First-principles data

scalar-relativistic r2SCAN run on two-atom system of uncharged Tc and Cs in free space, spin treatment: unrestricted, state: lowest found finished: mean-square total spin ⟨S²⟩ at a distance of 0.8 Å = 0.00, mean-square total spin ⟨S²⟩ at a distance of 0.9 Å = 0.00, mean-square total spin ⟨S²⟩ at a distance of 1 Å = 0.00, mean-square total spin ⟨S²⟩ at a distance of 1.1 Å = 0.00, mean-square total spin ⟨S²⟩ at a distance of 1.2 Å = 0.00, mean-square total spin ⟨S²⟩ at a distance of 1.3 Å = 2.01